First-principles data

Crystal, Symmetry, Functional, Surface energy [J/m²]
(100)-oriented tetragonal WTc2O7 surface, "I-4m2, #119", DFT (r2SCAN), 0.82